| Compound | Space group | System | Functional | Remark | Result | experimental value |
|---|---|---|---|---|---|---|
| NaAlBr4 | #65 | - | PBE+D3(BJ) | - | atomic volume 27.3 Å3/atom | - |
| rock-salt GaN | Fm-3m | -4.5% biaxial strain in the (001) plane | LDA | - | calculated smallest direct gap 3.206 eV | unstrained GaN (wurtzite, P63mc): band gap = 3.42 eV (300 K) |
| LiPdSn2 | #225 | - | PBEsol | - | atomic volume 18.6 Å3/atom | - |
| WCrP2I2 | #187 | - | rev-vdW-DF2 | - | average DOS within approximately ±0.2 eV of the Fermi level 0.639 states/eV per atom | - |
| ordered SnS1.5Se0.5 | #164 | - | MACE-MPA-0 (machine-learned potential) | doubtful: it includes the strain energy of another functional's geometry | ΔE_f -0.10 eV/atom | - |
| BiCu2InO4 | #10 | - | MACE-MPA-0 (machine-learned potential) | - | atomic volume 15.7 Å3/atom | - |
| Ti3ZrNb2N6 | #156 | external pressure of 12 GPa | r2SCAN | - | ΔV/V_0 -3.697 % | - |
| AlPO4 | #82 | (001) in-plane biaxial strain of +2%, no out-of-plane cell relaxation | HSE06@PBE | - | calculated smallest direct gap 7.527 eV | - |